First-principles data

Q: What does rev-vdW-DF2 give for BaIn6Ga2 in P4/mmm (remark: doubtful: it includes the strain energy of another functional's geometry)?
A: The formation enthalpy is -0.18 eV per atom.

Task: estimate the HSE06 hybrid DFT result for As substituting for O in alpha-Ga2O3 in R-3c (1 in 24).
Answer: computed largest eigenvalue gap in the neighborhood of the Fermi level 1.475 eV, computed energy gap between occupied and unoccupied states 1.475 eV, total spin magnetic moment of the cell 1 μ_B and largest local spin magnetic moment μ_spin 0.328 μ_B
Experiment gives undoped Ga2O3 (α, corundum, R-3c) a band gap of 5.1 eV.